Simulation summary

Calculations on Si: silicon with 2 N and 1 H added, in charge state +1, structure fbf200 with PBEsol yield a net change in energy since the start of -1.62 eV.

Calculations on HfO2: polar orthorhombic HfO2 with 1 Sr and 2 H added, and 1 Hf and 1 O removed, in charge state +1, structure fc1ed7 with PBEsol yield a net change in energy since the start of 0.52 eV.